Simulation summary

[r2SCAN] Y6PdGe2 in P-62m: quadrupole coupling size (Ge) = 11.8 MHz, highest NQR line (Ge) = 1.96 MHz
[r2SCAN] Pd2Au5Ga in Pbam: quadrupole coupling size (Ga) = 30.5 MHz, highest NQR line (Ga) = 15.7 MHz
[r2SCAN] LiBi(CO3)2 in R-3: quadrupole coupling size (Bi) = 51.2 MHz, highest NQR line (Bi) = 8.53 MHz, field gradient Vzz (C) = 3.91 ×10²¹ V/m², field gradient's asymmetry (C) = 0.00, field gradient Vzz (O) = 11.5 ×10²¹ V/m², field gradient's asymmetry (O) = 0.90
[r²SCAN+rVV10] C9H19AlN2 in Pmmn: quadrupole coupling size (Al) = 16.1 MHz, highest NQR line (Al) = 4.56 MHz
[r2SCAN] Ba3AlHO4 in Pnma: quadrupole coupling size (H) = 0.0026 MHz, highest NQR line (H) = 0.002 MHz
[r2SCAN] V2Ni6Ru in C2/m: quadrupole coupling size (Ru) = 116 MHz, highest NQR line (Ru) = 34.7 MHz
[r²SCAN+rVV10] AgSbSBr2 in Cmcm: quadrupole coupling size (Br) = 138 MHz, highest NQR line (Br) = 73.6 MHz
[r2SCAN] Au7Zn2Ga2 in C2/m: quadrupole coupling size (Ga) = 44.0 MHz, highest NQR line (Ga) = 22.0 MHz
[r²SCAN+rVV10] RbInBr2 in P4/mmm: quadrupole coupling size (In) = 8.00 MHz, highest NQR line (In) = 1.33 MHz
[r²SCAN+U] NaLaFeWO6 in P2_1: quadrupole coupling size (La) = 57.3 MHz, highest NQR line (La) = 12.2 MHz, field gradient Vzz (Fe) = 16.1 ×10²¹ V/m², field gradient's asymmetry (Fe) = 0.06, field gradient Vzz (W) = 15.3 ×10²¹ V/m², field gradient's asymmetry (W) = 0.06
[r2SCAN] La2CoRuSi2 in P-4m2: quadrupole coupling size (Co) = 53.4 MHz, highest NQR line (Co) = 11.5 MHz, field gradient Vzz (Ru) = -1.12 ×10²¹ V/m², field gradient's asymmetry (Ru) = 0.00, quadrupole coupling size (Ru) = 12.4 MHz, highest NQR line (Ru) = 3.73 MHz
[r2SCAN] BaPdAl4 in Pmma: quadrupole coupling size (Pd) = 56.3 MHz, highest NQR line (Pd) = 15.3 MHz
[r2SCAN] La2TiPd3As4 in P-4m2: quadrupole coupling size (Ti) = 9.12 MHz, highest NQR line (Ti) = 1.95 MHz
[r2SCAN] ScNiRu2B in P4/mmm: quadrupole coupling size (Ni) = 3.43 MHz, highest NQR line (Ni) = 1.72 MHz, field gradient Vzz (Ru) = 10.1 ×10²¹ V/m², field gradient's asymmetry (Ru) = 0.94, quadrupole coupling size (Ru) = 112 MHz, highest NQR line (Ru) = 30.0 MHz
[r2SCAN] HfVGe in I4/mmm: quadrupole coupling size (V) = 1.75 MHz, highest NQR line (V) = 0.368 MHz, field gradient Vzz (Ge) = 0.52 ×10²¹ V/m², field gradient's asymmetry (Ge) = 0.00, quadrupole coupling size (Ge) = 2.45 MHz, highest NQR line (Ge) = 0.409 MHz
[r2SCAN] LaPt2B in P6_222: quadrupole coupling size (B) = 0.839 MHz, highest NQR line (B) = 0.455 MHz
[r2SCAN] Ba2AuIn in P4/mmm: quadrupole coupling size (In) = 114 MHz, highest NQR line (In) = 18.9 MHz
[r2SCAN] LaSbS3 in Pnma: quadrupole coupling size (Sb) = 325 MHz, highest NQR line (Sb) = 97.2 MHz
[r2SCAN] Hf2NbCu in P4/mmm: quadrupole coupling size (Nb) = 64.0 MHz, highest NQR line (Nb) = 10.7 MHz, field gradient Vzz (Cu) = -2.94 ×10²¹ V/m², field gradient's asymmetry (Cu) = 0.00, quadrupole coupling size (Cu) = 15.6 MHz, highest NQR line (Cu) = 7.81 MHz
[r2SCAN] Y2ZrNbN4 in P2/m: quadrupole coupling size (Nb) = 13.9 MHz, highest NQR line (Nb) = 2.17 MHz
[r2SCAN] Co2VGe in P6_3/mmc: quadrupole coupling size (V) = 4.59 MHz, highest NQR line (V) = 0.977 MHz, field gradient Vzz (Ge) = 11.9 ×10²¹ V/m², field gradient's asymmetry (Ge) = 0.07, quadrupole coupling size (Ge) = 56.6 MHz, highest NQR line (Ge) = 9.43 MHz
[r2SCAN] Ba3Sc2NbO9 in P-3m1: quadrupole coupling size (Nb) = 1.20 MHz, highest NQR line (Nb) = 0.201 MHz
[r2SCAN] BaPd4Si4 in I4/m: quadrupole coupling size (Pd) = 119 MHz, highest NQR line (Pd) = 35.5 MHz, field gradient Vzz (Si) = -1.86 ×10²¹ V/m², field gradient's asymmetry (Si) = 0.96
[r2SCAN] Ca2MnIr3Si4 in P-4m2: quadrupole coupling size (Mn) = 18.7 MHz, highest NQR line (Mn) = 5.62 MHz